Computed values

AM05 gives a Cd-for-Au substitution (Cd_Au) (5-fold site) in Al2Au2Th (Cmme, orthorhombic) (sublattice concentration 1/12) an electronic DOS in a window of about ±0.4 eV centered on the Fermi energy of 0.407 states/eV per atom.

r2SCAN+rVV10 gives a Pt-for-Rh substitution (Pt_Rh) in Al4RhRu3 (Im-3m, cubic) (sublattice concentration 1/4) an electronic DOS in a window of about ±0.4 eV centered on the Fermi energy of 0.599 states/eV per atom.

PBE+D3(BJ) predicts that a Ti-for-Zr substitution (Ti_Zr) in Cl3Zr (P6_3/mcm, hexagonal) (sublattice concentration 1/6) has an electronic DOS in a window of about ±0.4 eV centered on the Fermi energy of 0.271 states/eV per atom, a spin polarisation near the Fermi level of 36.34 %, a net spin magnetisation per cell of 0.570 μ_B and a largest single-site spin moment (m_max) of 0.451 μ_B.

r2SCAN+D3(BJ) predicts that a neutral S vacancy defect (v_S) (site 4 of 6) in Nb2S3Se (P3m1, trigonal) (36-atom host supercell) (remark: doubtful) has an electronic DOS in a window of about ±0.4 eV centered on the Fermi energy of 0.599 states/eV per atom.

PBE+D3(BJ) predicts that a neutral Se vacancy defect (v_Se) in Se6Sn2Ti (R-3, rhombohedral) (36-atom host supercell) has an electronic DOS in a window of about ±0.4 eV centered on the Fermi energy of 0.379 states/eV per atom.

r2SCAN predicts that a neutral Mo vacancy defect (v_Mo) in MoTi (Cmmm, orthorhombic) (32-atom host supercell) has an electronic DOS in a window of about ±0.4 eV centered on the Fermi energy of 1.066 states/eV per atom.

LDA gives BaCaO6RuTi (Pmmm, orthorhombic) an electronic DOS in a window of about ±0.4 eV centered on the Fermi energy of 0.337 states/eV per atom, an isotropic shear modulus μ (Hill approximation) of 92.66 GPa and an E_Hill of 242.1 GPa.

r2SCAN predicts that N6Nb2TaV3 (P31m, trigonal) has an electronic DOS in a window of about ±0.4 eV centered on the Fermi energy of 0.495 states/eV per atom.